Calculated properties

crystal	symmetry	method	result
Al1 In3 N4	No. 156	LAK	hole mass (harmonic mean over directions) 0.308 m_e
BaAl2PbO6	P4/mmm	PW91	energy of formation -2.2 eV per atom
CaAl2HfO6	I-42m	GGA-PBEsol	energy of formation -3.2 eV per atom
KLaTi2O6	P4/mmm	PET-OMAD-S+D3(BJ) (machine-learned potential)	energy relative to the Amm2 order 1.605 meV/atom